First-principles data

Within r2SCAN+rVV10//rev-vdW-DF2, bond scission in SiBrCl$_{2}$* yielding SiCl$_{2}$* + Br* on hexagonal MoSi$_{2}$(10$\bar{1}$1) terminated by Si atoms (remark: the same calculation in rev-vdW-DF2 missed its lab check; the surface itself rearranges) is found to have a reaction barrier measured from the adsorbed reactant of 0.06 eV.
the surface reaction CH$_{2}$CHC(ads) → CHCHC(ads) + H(ads) on ScSi(010) with mixed Sc/Si termination (c < a < b) was studied in r2SCAN+rVV10//rev-vdW-DF2 (remark: the same calculation in rev-vdW-DF2 missed its lab check), where its reaction barrier measured from the adsorbed reactant equals 0.88 eV.